Calculated properties

We ran r2SCAN+rVV10 with HSE06 band edges on Gd at the Cd position in ordered Mg0.75Cd0.25Te [No. 215] (ordered phase of the alloy, optimal growth conditions for incorporation, chemical potentials of -2.64 eV (Gd) and 0 eV (Cd) relative to their elemental references) (remark: the guest's 4f shell is frozen; not checked against measurements) and found that its formation energy (charge +1, Fermi level at VBM) is -0.36 eV, its formation energy (charge -1, Fermi level at VBM) is 5.33 eV and its defect formation energy with EF halfway between the VBM and CBM is 1.01 eV.